DFT results

[r2SCAN-D4//PBE0-D3(BJ)] gas-phase reaction Ti(N(CH3)2)2Cl2 → TiH(N(CH3)2)Cl2 + CH3NCH2 (remark: not checked against measurements): molar reaction enthalpy at 298 K = 232.9 kJ/mol
[r2SCAN+rVV10] Sc-doped monoclinic Hf₀.₅Zr₀.₅O₂ (P21/c) with Sc on 6.25% of cation sites and charge-compensating vacancies on 1.56% of O sites, epitaxially strained to the (111) plane of the polar phase at +2% biaxial strain, in its own lowest-energy orientation, single Hf₁₅Zr₁₅Sc₂O₆₃ SQS: mean Bader charge on Sc atoms = 2.11 e, mean Bader charge on Hf atoms = 2.72 e, mean Bader charge on Zr atoms = 2.68 e, mean Bader charge on O atoms = -1.35 e
[PBE0-D3(BJ)//ωB97X-D3(BJ)] gas-phase dissociative ionization e⁻ + Co(allyl)(CO)3 → Co(allyl)(CO)2⁺ + CO + 2 e⁻ (remark: not checked against measurements; the double hybrid and the other functionals disagree): thermochemical onset at 0 K = 7.83 eV
[harmonic free energies on r2SCAN+rVV10//rev-vdW-DF2] an adlayer of atomic Br on Hf/N-terminated HfN(100), 1.03 nm² cell (remark: not checked against measurements; rough, and ignores reactions): θeq(200 °C, 10 Pa Br₂) = 8.8 per nm², θeq(300 °C, 10 Pa Br₂) = 8.8 per nm², θeq(400 °C, 10 Pa Br₂) = 8.8 per nm²
[rev-vdW-DF2] adsorbed H atom on the Rh(111) surface, H areal density 1.8 nm⁻², minimum-energy site (remark: this method missed its lab check on pure metals): H binding energy on the surface relative to half a gas-phase H₂ molecule (negative if exothermic) = -0.53 eV
[r²SCAN] amorphous InGaZnO₄ quenched at 270 K/ps, O atom (bonded to 1 In and 2 Zn; to 1 In, 1 Ga and 2 Zn without the defect; 3.06 Å from the defect) at an O vacancy (charge +2; the missing O was bonded to 1 In, 1 Ga and 1 Zn; nearest metals In at 2.6 Å, Zn at 2.7 Å, Zn at 2.8 Å, Ga at 2.9 Å and In at 3.1 Å) (remark: such values missed their lab check; a learned potential made the glass; includes a lasting rearrangement of the glass): ¹⁷O C_Q = 4.23 MHz, electric-field-gradient (EFG) asymmetry η = 0.72
[HSE06-D3(BJ)//r2SCAN+rVV10 with a ωB97M-V cluster correction] Si0.5Ge0.5(100), with OH on each dimer's Si and H on its Ge, on alternate sides of the row, etch step (*Ge)(*GeH)(*Si)Si(OH) + HF(g) → (*Ge)(*GeH)(*Si)SiF + H2O(g) (HF replacing OH), at the Si that starts bonded to O at 1.66, Si at 2.36, Ge at 2.40 and Ge at 2.47 Å, whose 1.66 Å bond breaks, 1.22 nm² cell (remark: not checked against measurements; one random arrangement of the alloy): E_ads = E(surface + reactant) − E(surface) − E(reactant) = -0.62 eV, energy of the separated products relative to the separated reactants = -0.39 eV, final-state energy relative to the separated reactants (products still adsorbed) = -0.70 eV, desorption energy E_des of the volatile product = 0.31 eV
[HSE06//r2SCAN+rVV10] hydroxylated rutile SnO2(110), with 4.7 terminal OH and 4.7 bridging OH per nm², after adsorbing 0.8 HCl per nm², surface area of 1.29 nm² per cell (remark: sensitive to the slab's thickness): Ev of the slab's upper half relative to E_vac = -8.35 eV, lowest unoccupied state in the upper half of the slab, referenced to the vacuum level = -5.04 eV